| formula | space group | system | functional | remark | result |
|---|---|---|---|---|---|
| the reaction CH3NC(CH3)NCH* → CH3NC(CH3)N* + CH* on Ru/Si-terminated CsCl-type RuSi(110) | - | - | r²SCAN+rVV10//rev-vdW-DF2 | not checked against measurements | reaction energy with each species adsorbed separately 0.04 eV |
| HfO₂ (polar orthorhombic Pca2₁) doped with Ba on 3.12% of the cation sublattice and charge-balanced by vacancies on 1.56% of O sites | - | lattice-matched to the polar phase's (001) plane under -3% biaxial strain, own minimum-energy orientation, cation disorder from a single Hf₃₁BaO₆₃ SQS | r²SCAN+rVV10 | not checked against measurements | relative energy (polar Pca2_1 film = 0) -62.9 meV per formula unit |
| a-Al₂O₃ (7.2 OH/nm²) | - | C atom (bonded to O and 3 C) of intact adsorbed tBuOH, areal coverage of 0.90 per square nanometer | r²SCAN on r²SCAN+rVV10 geometries | one small patch, and a learned potential made the glass; the surface is metastable, as it has a lower form | net Bader charge of the carbon atom in the ground state 0.46 e; Bader atomic charge q(C) in the core-hole final state, hole charge counted -0.59 e; Bader electron gain ΔN of the adsorbate in response to core ionization (overestimates the transferred charge) 0.09 |
| clean Ru(0001) surface | - | reaction iPrOH → OiPr* + H* (by O-H scission; iPrOH = isopropanol), surface cell area 1.01 nm², p = 10 Pa | transition-state theory on optB88-vdW//r²SCAN+rVV10 | r2SCAN+rVV10 missed its lab check on sticking probabilities; with estimated vibrations | Arrhenius activation energy referenced to the adsorbed state at 250 °C 0.53 eV; common logarithm of the forward reaction rate coefficient (per second, from the adsorbed state) at 250 °C 7.6; base-10 logarithm of the reverse rate coefficient in s⁻¹ at 250 °C 0.4; log10 of the fraction of impinging molecules that react at 250 °C -0.8 |
| (0001)-oriented wurtzite GaN between short-circuited titanium-terminated TiC(111) electrodes | - | 8 cation layers, rock-salt TiC strained to match the film, abrupt interfaces, single domain, layers numbered along the polarization direction | r²SCAN+rVV10 | not checked against measurements | average cation charge from Bader analysis in cation layer 7 1.26 e; average cation charge from Bader analysis in cation layer 8 0.88 e |
| a-HfO₂ (6.7 OH/nm²) | - | reaction C6H11O* + H2 → C6H12O + H* at a full inhibitor layer of 3-hexyne (bound by hexyne + H* → C6H11*; 2.5 per nm²), 1.19 nm² periodic slab model | r²SCAN+rVV10 | one patch of a glass that a learned potential made; the reference surface relaxed to a lower form | dTS(H–O) of the bond formed in the reaction 1.57 Å; dTS(H–Hf) of the bond formed in the reaction 2.14 Å; H-H distance at the transition state, for a bond that the reaction breaks 0.83 Å; O–Hf separation at the saddle point for the bond that breaks 3.29 Å; lower bound on the imaginary frequency of the transition state 228 1/cm; ZPE correction to ETS (reference: separated reactants) 0.08 eV |
| CH₃N(CH₂)CH₂O on the (111) surface of copper | - | - | rev-vdW-DF2 | - | Bader net charge Q_ads -0.53 e; adsorbate-induced work function change, one adsorbate per 0.9 nm² -1.07 eV; highest harmonic vibrational frequency of the adsorbate 3076 1/cm |
| O-terminated TiN(111) with 1 ML O on the sites of the next N layer and H on 1/3 of the O atoms | - | tricarbonyl(1,3-cyclohexadiene)ruthenium adsorbed, 0.93 nm² periodic slab model | RPBE//r²SCAN+rVV10 | not checked against measurements | E_ads of the molecule (negative = bound) 0.25 eV |
| SiI₃N(C(CH₃)(NCH₃))(CH₃) adsorbed on Co/Si-terminated CoSi(100) | - | - | rev-vdW-DF2 | this method missed its lab check on binding energies; a lower, chelated state may have been missed; some starts fell apart, so it may be short-lived | adsorption free energy in the harmonic approximation at 200 °C and 10 Pa -0.28 eV; adsorption free energy in the harmonic approximation at 300 °C and 10 Pa 0.08 eV; adsorption free energy in the harmonic approximation at 400 °C and 10 Pa 0.43 eV |
| In₂O₃ (amorphous) | - | O atom (bonded to 4 In; 3.00 Å from the defect) at interstitial H (charge +1; as a hydroxyl; nearest metals In at 2.4 Å, In at 2.4 Å, In at 2.8 Å, In at 2.9 Å and In at 3.3 Å) | HSE06 on r²SCAN geometries | such values missed their lab check; a learned potential made the glass | NQCC C_Q for ¹⁷O 2.87 MHz |
| O vacancy occupied by a single H atom in amorphous In-Ga-Zn-O (In:Ga:Zn = 3:2:1) | - | - | HSE06 (relaxed in HSE06) | a learned potential made the glass; not checked against measurements; leaves out levels buried in the valence band; some of its traps are shallow in r2SCAN, and may ionise in a larger cell | inter-site standard deviation of the occupied defect-state Kohn-Sham eigenvalue, charge -1 0.33 eV |
| aqueous cleavage of the Si-Sb bond of SiH2(OH)-SbH2 (a cluster model of antimony-doped silicon) by water | - | 3 additional explicit water molecules, pure water, direct pathway without an adduct | ωB97M-V/SMD//B3LYP-D4 | this method missed its lab check | gas-phase electronic term ΔE‡_gas of the Gibbs energy of activation at 25 °C 94.8 kJ mol⁻¹; contribution of implicit solvation to the free energy of activation at 25 °C -64.7 kJ mol⁻¹; zero-point vibrational energy (ZPVE) contribution to the Gibbs energy of activation at 25 °C -4.6 kJ mol⁻¹; thermal enthalpy component of the free energy barrier at 25 °C 1.6 kJ mol⁻¹; entropic component of the activation free energy (−TΔS, 25 °C) 35.1 kJ mol⁻¹ |
| Co–Mo pair (neutral atoms, isolated) | - | sign convention: + for a positive Mo end, state: lowest found | scalar-relativistic r²SCAN | - | electric dipole moment μ(r = 0.6 Å) 3.24 D; electric dipole moment μ(r = 0.7 Å) 2.05 D; electric dipole moment μ(r = 0.8 Å) 2.22 D; electric dipole moment μ(r = 0.9 Å) 2.15 D; electric dipole moment μ(r = 1 Å) 2.26 D; electric dipole moment μ(r = 1.1 Å) 2.28 D |
| isolated antimony adatom on an unsupported 2H-MoS₂ monolayer | - | - | r²SCAN+rVV10 | such values missed their lab check | (0/1+) donor level above the valence band 0.70 eV; (0/1+) donor level below the conduction band 1.07 eV; (+1/0) charge transition level relative to the vacuum level -5.46 eV; (1-/0) acceptor level above the valence band 1.95 eV; (1-/0) acceptor level below the conduction band -0.18 eV; (0/-1) charge transition level relative to the vacuum level -4.21 eV |
| GaAl7N8 | Cm | interstitial Mo, an ordered alloy | r²SCAN with HSE06 band edges | a lower state may be missing; a charge may not be stable | lowest stable charge state -2 e |
| SiClCH₃(ads) → SiCH₃(ads) + Cl(ads) on the Co(0001) surface | - | - | harmonic transition-state theory on r²SCAN+rVV10//rev-vdW-DF2 | the same calculation in rev-vdW-DF2 missed its lab check on barriers | log10 k_fwd (s⁻¹) at 200 °C 11.5; log10 k_fwd (s⁻¹) at 300 °C 11.6; log10 k_fwd (s⁻¹) at 400 °C 11.7; log10 of the reverse rate constant in s⁻¹ at 300 °C, per site at unit coverages 7.0 |
| germanium | - | interstitial vanadium atom, spin-polarized, total moment 3 μB at charge state +2 and 4 μB at charge state +1 | HISS | such values missed their lab check | PL band width W(0 K) for electron capture by the +2 state 0.04 eV; emission FWHM at 0 K for hole capture in charge state +1 0.04 eV |
| cleavage of the BBr₃–CO bond in gas-phase BBr₃(CO) | - | - | r²SCAN-D4//ωB97X-D3(BJ) | not checked against measurements | dissociation energy at 0 K 0.26 eV |
| V_O–2F complex near the interface of a-SiO₂ on a-InGaZnO₄ | - | distance from interface 2 into the amorphous InGaZnO₄: 1.2 Å | r²SCAN | one site in one model; includes a wider rearrangement of the stack; a lower structure may be missing; not checked against measurements | total energy gain from adding 2 free F atoms, with the Fermi level at the top of the valence band of amorphous InGaZnO₄ 6.87 eV; total binding energy with respect to 2 isolated F atoms (positive = stable), Fermi level at the middle of the a-InGaZnO₄ band gap 8.38 eV |
| 2H-tungsten(IV) selenide | - | Sc_W | DD-RSH-CAM | this method missed its lab check on levels | zero-phonon line (ZPL) for electron capture at q = 0 1.09 eV; reorganisation energy λ for electron capture by a centre of charge 0 0.02 eV; PL peak position for radiative electron capture by the 0 charge state 1.07 eV; PL band width W(300 K) for electron capture by the 0 state 0.08 eV |
| the reaction cyclo[CCCHCHCHCH]* → CHCHCHCCCH* on Si-terminated hexagonal MoSi2(10-11) | - | - | rev-vdW-DF2 | this method missed its lab check | reaction barrier measured from the adsorbed reactant 1.86 eV |
| TMA precursor adsorbed on bare NiAl(110) | - | coverage 1.08 × 10¹⁴ cm⁻², molecular state | r²SCAN+rVV10 | - | sum of the net atomic Bader charges over the adsorbate -0.12 e; Δφ upon adsorption -0.17 eV |
| gas-phase reaction AlMe2(iPr) → AlHMe2 + propene | - | - | r²SCAN-D4//PBE0-D3(BJ) | not checked against measurements | reaction enthalpy at 298 K 102.7 kJ mol⁻¹ |
| perovskite BaTiO3 with 1 N for O and 1 F for O in 8 formula units | - | lowest arrangement found, stress-free, space group Cm, pseudocubic axes a ≤ b ≤ c, single domain at 0 K and fixed strain | GGA-PBEsol | the same calculation in r2SCAN+rVV10 missed its lab check; functionals disagree over twofold along one direction; the cell is polar, so this may be a frozen ferroelectric's response | lowest principal static k-value 28.7; intermediate principal static dielectric constant 132; highest principal value of the static permittivity tensor 196 |
| HfO₂ (polar orthorhombic Pca2₁) doped with Ca on 3.12% of the cation sublattice and charge-balanced by vacancies on 1.56% of O sites | - | (111) film, -3% biaxial strain, Hf₃₁CaO₆₃ SQS cell, homogeneous polarization switching with polar and spacer layers interchanged | r²SCAN+rVV10 | this method missed its lab check; real films switch at far lower fields | intrinsic coercive field from the maximum slope of the switching path, forward 11.7 MV/cm; theoretical intrinsic coercivity from the steepest slope of the polarization-reversal path, backward 6.0 MV/cm |
| r-TiO₂ (rutile phase) | - | (100) film clamped to the lattice of RuO2, space group Pnn2, the ideal rutile cell's axes, single domain at 0 K and fixed strain | r²SCAN+rVV10 with PBEsol's Born charges and ε∞ | this method missed its lab check; the cell is polar, so this may be a frozen ferroelectric's response; undoped rutile TiO2 comes out much too soft | large-signal εr (E ⊥ film plane, ±1 MV/cm) 128; induced out-of-plane polarisation at a field of 1 MV/cm 11.25 μC/cm2; stored energy density at an out-of-plane field of 1 MV/cm 5.70 J/cm³ |
| gas-phase reaction AsH2(NH2) → AsH2 + NH2 | - | - | r²SCAN-D4//PBE0-D3(BJ) | not checked against measurements | ΔH_diss(298 K) of the bond 250.4 kJ mol⁻¹ |
| alpha-quartz silicon(IV) oxide | P3₂21 | Zr_Si, charge -1, spin 1/2, about C2 symmetry, nucleus: Zr with 4 O at 2.00 to 2.02 Å, part of the defect and with the most spin | PBEsol on HSE06 geometries | hardly checked against measurements for such a metal; a lower, rearranged state exists; the orbital term is left out, and may be large; the isotropic part lacks core polarization | ⁹¹Zr anisotropic hyperfine coupling constant b (A∥ = a + 2b) -8.62 MHz |
| MnCl2(10-14) | - | top Mn atom (originally bonded to 5 Cl) carrying 2 hfac (the surface has 2 Cl fewer), 1.58 nm² cell | r²SCAN+rVV10 | - | atomic charge of Mn from Bader analysis 1.54 e; total ligand charge by Bader partitioning -1.67 e; outward displacement of the Mn atom 0.41 Å; shortest manganese–surface bond length 2.52 Å; CN of Mn to the surface (remaining bonds, excluding ligands) 3 |
| amorphous HfO2 between TiN(111) electrodes with 5.2 more O per nm² | - | Ti atom (bonded to 6 N at 2.07 to 2.16 Å; 2.3 Å into the electrode from the electrode's outer plane) in a stack | PBEsol ΔSCF on r²SCAN geometries | atoms' shifts narrowly missed their lab check; one small model of the interface; the stack has a lower, rebuilt form | Ti 2p3/2 core-level binding energy referenced to EF and calibrated against one experimental peak 455.65 eV; Ti 2p BE shift vs. the electrode-interior average 0.00 eV; Ti 2p XPS shift (initial-state part, referenced to the average peak position inside the electrode) 0.00 eV; final-state effect on the titanium 2p binding energy relative to the average inside the electrode 0.00 eV |
| 4H-carborundum | - | Cr_Si, 4H polytype, charge +1, spin 1/2, on the hexagonal site of Si, about C1 symmetry, nucleus: Si with 4 C at 1.88 to 1.91 Å, 3.1 Å from the atom with the most spin, mean of 3 alike | HSE | the isotropic part lacks core polarization | ²⁹Si HFC Axx (principal value of smallest magnitude) -15.8 MHz; intermediate-magnitude principal value of the ²⁹Si hyperfine tensor -16.4 MHz; largest-magnitude principal value of the ²⁹Si hyperfine tensor -19.6 MHz |
| gallium monophosphide | - | Sb_Ga, +2 charge state, 1 × 10²⁰ defects per cm³, excluding phonon scattering by free carriers | PBEsol (partly with r²SCAN force constants) + T-matrix and Boltzmann transport | the same calculation in r2SCAN missed its lab check on dopants that give free carriers; the defect's scattering is probably a little low | relative decrease in lattice thermal conductivity κL at 300 K 45 %; defect contribution to the thermal resistivity at 300 K 8.3 m K/kW |